DFT results

Q: What does DFT-r2SCAN give for Hf6ZnSb2 (space group P-62m)?
A: The average volume per atom is 21.0 A^3/atom.

Q: What does r²SCAN+rVV10 give for Rb2PuHCl6 (space group P-1)?
A: The average volume per atom is 29.1 A^3/atom.